With r²SCAN, we obtain for neutral antisite manganese on the zinc sublattice (Mn_Zn) in ZnMnSiO₅ [P1̄, triclinic] (32-atom supercell, referenced to the pure elements) (remark: not the ground state) an E_form of -0.86 eV.
Calculations on a neutral selenium self-interstitial (Seᵢ) in Y₈BiTe₄Se₃ [R3̄m, rhombohedral] (32-atom supercell, referenced to the pure elements) with PET-MAD-S 1.6 (machine-learned potential) yield an E_form of 0.80 eV.
Calculations on the neutral nitrogen vacancy (V_N) in Mg₃AuN [Pm3̄m, cubic] (40-atom supercell, referenced to the pure elements) with HSE (remark: doubtful: it includes the strain energy of another functional's geometry) yield an E_form of 1.00 eV.
Calculations on the neutral titanium vacancy (V_Ti) in Ti₄MoAl₃ [P4/mmm, tetragonal] (32-atom supercell, referenced to the pure elements) with r²SCAN yield an E_form of 1.87 eV.